PBEsol on HSE06 geometries predicts that a zinc vacancy defect paired with magnesium substituting for zinc in ZnO (charge +1, spin 3/2, about Cs symmetry, nucleus: Zn with 4 O at 1.94 to 2.00 Å, 2.0 Å from the atom with the most spin, mean of 2 alike, the higher in isotropic coupling's size of 2 such) has a C_Q(⁶⁷Zn) of 10.7 MHz and a spin density integrated over the atom's Voronoi cell of 0.018 electrons.